DFT results

With r2SCAN, we obtain for CaBiS2Br in C2/m (+2% biaxial strain in the (010) plane) a static relative permittivity of 18.